Simulation summary

fcc Fe (Fm-3m), (110) surface | DFT-r2SCAN | surface energy: 2.38 J/m2; vs measured: Fe (γ, Fm-3m): mean surface energy 2.15 J/m² (high temperature, near melting point)
TiBe8Sn7As12P4 (P1), (-121) surface | DFT-r2SCAN | surface energy: 0.91 J/m2
ZrRuH3(110) slab (Pm-3m) | r2SCAN+rVV10 | surface energy: 0.25 J/m2
La3AgSiS7(11-21) slab (P63) | r2SCAN+rVV10 | surface energy: 0.87 J/m2